{"formula": "rhombohedral Y8P3Te4S", "sg": "R-3m, No. 166", "xc": "r2SCAN+rVV10", "remark": "metallic, and in good metals electrons carry most of the heat", "bulk modulus divided by modulus of rigidity": 1.55, "longitudinal acoustic velocity [km/s]": 5.17, "shear-wave speed cs [km/s]": 3.05, "Debye sound velocity vD [km/s]": 3.38, "TD [K]": 342, "glass limit of κ_lat [W m⁻¹ K⁻¹]": 0.72}
{"formula": "monoclinic Ca2LaAgSe4", "sg": "P2/m, No. 10", "xc": "r2SCAN+rVV10", "bulk modulus divided by modulus of rigidity": 2.07, "longitudinal acoustic velocity [km/s]": 4.29, "shear-wave speed cs [km/s]": 2.32, "Debye sound velocity vD [km/s]": 2.59, "TD [K]": 260, "glass limit of κ_lat [W m⁻¹ K⁻¹]": 0.57}
{"formula": "hexagonal Y2Ru3Al", "sg": "P6_3/mmc, No. 194", "xc": "DFT (r2SCAN)", "remark": "metallic, and in good metals electrons carry most of the heat", "bulk modulus divided by modulus of rigidity": 3.24, "longitudinal acoustic velocity [km/s]": 5.06, "shear-wave speed cs [km/s]": 2.37, "Debye sound velocity vD [km/s]": 2.66, "TD [K]": 302, "glass limit of κ_lat [W m⁻¹ K⁻¹]": 0.79}
{"formula": "tetragonal Hf2Pt9Ag", "sg": "P4/mmm, No. 123", "xc": "DFT (r2SCAN)", "remark": "metallic, and in good metals electrons carry most of the heat", "bulk modulus divided by modulus of rigidity": 2.72, "longitudinal acoustic velocity [km/s]": 4.25, "shear-wave speed cs [km/s]": 2.11, "Debye sound velocity vD [km/s]": 2.37, "TD [K]": 281, "glass limit of κ_lat [W m⁻¹ K⁻¹]": 0.74}
{"formula": "tetragonal Zr6AuAl", "sg": "P4/mmm, No. 123", "xc": "DFT (r2SCAN)", "remark": "metallic, and in good metals electrons carry most of the heat", "bulk modulus divided by modulus of rigidity": 2.49, "longitudinal acoustic velocity [km/s]": 4.68, "shear-wave speed cs [km/s]": 2.40, "Debye sound velocity vD [km/s]": 2.68, "TD [K]": 290, "glass limit of κ_lat [W m⁻¹ K⁻¹]": 0.69}
{"formula": "Sr2CaPd3Pt6", "sg": "R-3m", "xc": "DFT (r2SCAN)", "remark": "metallic, and in good metals electrons carry most of the heat", "bulk modulus divided by modulus of rigidity": 2.48, "longitudinal acoustic velocity [km/s]": 4.15, "shear-wave speed cs [km/s]": 2.13, "Debye sound velocity vD [km/s]": 2.38, "TD [K]": 266, "glass limit of κ_lat [W m⁻¹ K⁻¹]": 0.66}
{"formula": "triclinic LaFeO2(O2)", "sg": "P-1, No. 2", "xc": "r2SCAN+U", "bulk modulus divided by modulus of rigidity": 2.53, "longitudinal acoustic velocity [km/s]": 5.61, "shear-wave speed cs [km/s]": 2.86, "Debye sound velocity vD [km/s]": 3.20, "TD [K]": 405, "glass limit of κ_lat [W m⁻¹ K⁻¹]": 1.1}
{"formula": "Sr2NiPt3Ga4", "sg": "P-4m2", "xc": "DFT (r2SCAN)", "remark": "metallic, and in good metals electrons carry most of the heat", "bulk modulus divided by modulus of rigidity": 4.88, "longitudinal acoustic velocity [km/s]": 3.70, "shear-wave speed cs [km/s]": 1.49, "Debye sound velocity vD [km/s]": 1.68, "TD [K]": 187, "glass limit of κ_lat [W m⁻¹ K⁻¹]": 0.52}
{"formula": "tetragonal Fe2Pd9In", "sg": "P4/mmm, No. 123", "xc": "DFT (r2SCAN)", "remark": "metallic, and in good metals electrons carry most of the heat", "bulk modulus divided by modulus of rigidity": 2.95, "longitudinal acoustic velocity [km/s]": 4.83, "shear-wave speed cs [km/s]": 2.33, "Debye sound velocity vD [km/s]": 2.62, "TD [K]": 317, "glass limit of κ_lat [W m⁻¹ K⁻¹]": 0.87}
{"formula": "tetragonal HfNbGa6", "sg": "P4/mmm, No. 123", "xc": "DFT (r2SCAN)", "remark": "metallic, and in good metals electrons carry most of the heat", "bulk modulus divided by modulus of rigidity": 1.32, "longitudinal acoustic velocity [km/s]": 5.33, "shear-wave speed cs [km/s]": 3.27, "Debye sound velocity vD [km/s]": 3.61, "TD [K]": 425, "glass limit of κ_lat [W m⁻¹ K⁻¹]": 1.0}
{"formula": "triclinic Sr16Mn8O29", "sg": "P1, No. 1", "xc": "r2SCAN+U", "bulk modulus divided by modulus of rigidity": 1.66, "longitudinal acoustic velocity [km/s]": 6.26, "shear-wave speed cs [km/s]": 3.62, "Debye sound velocity vD [km/s]": 4.01, "TD [K]": 498, "glass limit of κ_lat [W m⁻¹ K⁻¹]": 1.3}
{"formula": "monoclinic Sc4HfZr", "sg": "C2/c, No. 15", "xc": "DFT (r2SCAN)", "remark": "metallic, and in good metals electrons carry most of the heat", "bulk modulus divided by modulus of rigidity": 1.80, "longitudinal acoustic velocity [km/s]": 4.77, "shear-wave speed cs [km/s]": 2.70, "Debye sound velocity vD [km/s]": 3.00, "TD [K]": 309, "glass limit of κ_lat [W m⁻¹ K⁻¹]": 0.68}